Simulation summary

r²SCAN+rVV10 shifted to the HSE06 gap run on orthorhombic GaRhO₃ [Cmc2₁] finished: direct optical absorption onset E_onset at 1 μm⁻¹ = 3.38 eV, calculated excess of the optical onset over the energy gap = 0.10 eV, direct optical absorption onset E_onset at 10 μm⁻¹ = 3.87 eV, direct absorption coefficient at 589 nm = 0.00 per μm, limiting efficiency of a 0.5-micrometre-thick solar cell based on the direct absorption spectrum = 1.8 %
r²SCAN run on tetragonal LaAg₂Ga₂ [I4/mmm] finished: Bader partial charge averaged over La sites = 1.56 e, Bader partial charge averaged over Ag sites = -0.53 e, Bader partial charge averaged over Ga sites = -0.26 e